Calculated properties

| Formula | System | Theory | Remark | Infrared intensity I_⊥ (per cell, field perpendicular to the surface plane) [km/mol] |
|---|---|---|---|---|
| hydroxylated α-cristobalite SiO2(101) (single silanols, 4.9 OH/nm²) | band of the Si-O stretch of O bonded to Hf and Si (mixed with the antisymmetric Hf-O stretch of O bonded to Hf and Si; the lower in wavenumber of 2 such; one mode per cell) at the reacting site after the step Hf-O-H* + SiMe3(NMe2) → Hf-O-SiMe3* + HNMe2 (earlier: HfCl4 binds at O-H and loses Cl as HCl, then H2O replaces the grafted group's Cl with OH, releasing HCl (three times)), 1.6 nm² cell | r2SCAN+rVV10 | not checked against measurements; the product may have lower forms | 110 |